Computed values

piemontite (Ca$_2$MnAl$_2$Si$_3$O$_{12}$(OH))
functional: r2SCAN+U
elastic stiffness C44: 32.8 GPa
elastic stiffness C55: 57.8 GPa
elastic stiffness C66: 70.8 GPa
elastic stiffness C15: 0.9 GPa
elastic stiffness C25: 7.9 GPa
elastic stiffness C35: -0.2 GPa

V$_2$Pd$_8$Zn [C2/m]
functional: r2SCAN
cell volume per atom: 14.6 Å^3/atom